Simulation summary

Formula & Space group & System & Functional & Result \\
\hline
BaAuIn2Si & I4mm & (100) surface, 4.6 Å film & DFT (r2SCAN) & mean distance to the closest neighbouring atom 2.772 angstrom; film thickness (nucleus to nucleus) 2.838 angstrom; shortest interatomic contact 2.471 angstrom \\
Y2Pd2Cu3 & C2/m & (100) surface, 4.4 Å film & DFT (r2SCAN) & mean distance to the closest neighbouring atom 2.512 angstrom; film thickness (nucleus to nucleus) 2.463 angstrom; shortest interatomic contact 2.381 angstrom \\
RhPt2 & - & (001) film, about 12 Å thick, with Ir for the outermost Pt & DFT-PBEsol & mean distance to the closest neighbouring atom 2.679 angstrom; z$_{max}$ − z$_{min}$ of the atomic positions 9.616 angstrom; shortest interatomic distance between a substituted site and the remainder of the film 2.643 angstrom \\
LaTaSi$_3$ & - & (11-20) film, approximately 9 Å thick, indexed in the ordered unit cell, with Ge on the outermost Si sites & DFT-PBEsol & mean distance to the closest neighbouring atom 2.597 angstrom; z$_{max}$ − z$_{min}$ of the atomic positions 8.862 angstrom; shortest interatomic distance between a substituted site and the remainder of the film 2.499 angstrom \\